| Crystal | Space group | Functional | Remark | Result |
|---|---|---|---|---|
| β-Ga₁.₇₅In₀.₂₅O₃/β-AlGaO₃ heterostructure (substrate: β-Ga₂O₃(−201)) | - | a dielectric-dependent hybrid + spin-orbit coupling | this method failed a lab check: barrier for holes | VBM of the first layer relative to the second layer 0.298 eV |
| hexagonal Ti₂AlC(0001)/cubic BaSnO₃(110) junction | - | r2SCAN+rVV10 | - | shortest interatomic distance across the interface 1.96 angstrom; interface dipole potential 0.356 eV |
| Ga0.8125Al0.1875N/Ga0.4375Al0.5625N heterostructure (substrate: Ga0.8125Al0.1875N(10−10)) | - | HSE06 + spin-orbit coupling | this method failed a lab check: barrier for holes | VBM of the first layer relative to the second layer 0.241 eV |
| cubic SrF₂(111)/orthorhombic MgTi₂O₅(001) heterostructure | - | r2SCAN+rVV10 with HSE06 band edges | - | VBM of the film relative to the substrate -2.32 eV; CBM of the film relative to the substrate 2.31 eV |
| eta-Ti₄Co₂O | - | r²SCAN | - | ΔEf -1.06 eV/atom |
| CaSi on CdSe(0001) | - | r²SCAN | - | interface energy E_int -2.13 J/m2 |
| cubic MgS(100)/tetragonal SrWO₄(001) heterostructure | - | r2SCAN+rVV10 with HSE06 band edges | - | VBM of the film relative to the substrate 2.69 eV; CBM of the film relative to the substrate 0.571 eV |
| cubic ScF₃(110)/cubic GaAs(110) heterostructure | - | r2SCAN+rVV10 with HSE06 band edges | - | VBM of the film relative to the substrate -6.17 eV; CBM of the film relative to the substrate 1.32 eV |
| Fm-3m BaO(100) on P4mm BaTiO3(110), fit 2 | - | r2SCAN+rVV10 | - | work of separation 0.605 J/m2; shortest interatomic distance across the interface 2.56 angstrom; interface dipole potential -1.18 eV |
| 2D heterostructure PtTe₂/MoSe₂ | - | r2SCAN+rVV10 with HSE06 band edges | - | CBM of the top layer relative to the bottom layer -0.159 eV |
| α-Al(110)/wurtz-stannite AgCd₂GaS₄(100) | - | r2SCAN+rVV10 with HSE06 band edges | this method failed a lab check: a barrier's change between two metals on one substrate | electron injection barrier 0.430 eV; hole injection barrier 1.80 eV |
| Zr₂TaNb₂Al₁₅ | I4/mmm, tetragonal | r²SCAN | - | energy liberated by reaction with solid Al 0.00 eV per Al atom; first-stage gravimetric Al uptake capacity 0.0 % |
| Al₀.₅Si₀.₅O₀.₃₉N₀.₉₁ on top of 4H-SiC | - | r2SCAN with hybrid band edges | a learned potential made the glass; this method failed a lab check: barrier for electrons | CBO (insulator relative to the semiconductor) 1.06 eV |
| TiNb3V8B8C4 | Cmmm | r²SCAN | - | volumetric mass density 6.13 g/cm3; cohesive energy per atom 6.71 eV/atom; density of states at the Fermi level 0.495 per eV per atom |
| P4mm BaTiO3(100) on P4mm PbTiO3(100) | - | r2SCAN+rVV10 | - | work of separation 2.63 J/m2; shortest interatomic distance across the interface 1.99 angstrom; interface dipole potential -3.20 eV |
| tetragonal Sn(110)/orthorhombic LaAsTe(001) | - | r2SCAN+rVV10 with HSE06 band edges | this method failed a lab check: a barrier's change between two metals on one substrate | electron injection barrier 0.0461 eV; hole injection barrier 0.409 eV |
| InAs/Al0.5625Ga0.4375P0.3125Sb0.6875 on InP(001) | - | HSE06 + spin-orbit coupling | - | CBM of the second layer relative to the first layer 1.14 eV; VBM of the first layer relative to the second layer -0.128 eV; theoretical energy gap of the first layer 0.319 eV; theoretical energy gap of the second layer 1.33 eV |
| Sc₀.₇Y₀.₃O₁.₅ on top of 4H-SiC | - | r2SCAN with hybrid band edges | a learned potential made the glass; this method failed a lab check: barrier for electrons | CBO (insulator relative to the semiconductor) 0.437 eV |
| cubic GaP(110)/monoclinic Te₂O₅(001) heterostructure | - | r2SCAN+rVV10 with HSE06 band edges | - | VBM of the film relative to the substrate 2.75 eV; CBM of the film relative to the substrate 1.63 eV |
| monoclinic ZnWO₄(010)/ε-ZnO₂H₂(101) heterostructure, lattice match 2 | - | r2SCAN+rVV10 with HSE06 band edges | - | VBM of the film relative to the substrate -0.296 eV; CBM of the film relative to the substrate -0.871 eV |
| cubic LuMg(110)/rock-salt MgO(100) junction, lattice match 2 | - | r2SCAN+rVV10 | - | shortest interatomic distance across the interface 2.20 angstrom; interface dipole potential 2.43 eV |
| CuAlO₂(01−12) covered by CuPd(110) | - | r2SCAN+rVV10 with HSE06 band edges | - | electron injection barrier 1.87 eV |
| orthorhombic GeAsSe(001)/cubic CaO(100) junction | - | r2SCAN+rVV10 | - | work of separation 0.346 J/m2; shortest interatomic distance across the interface 3.01 angstrom; interface dipole potential 0.473 eV |
| hexagonal Zr(0001)/hexagonal Si₃N₄(10-10) junction | - | r2SCAN+rVV10 | this method failed a lab check: work of separation | work of separation 3.55 J/m2 |